DFT results

At the TPSS level, YNbSe4 (C2/c, no. 15) shows an average DOS within approximately ±0.4 eV of the Fermi level of 0.119 states/eV per atom.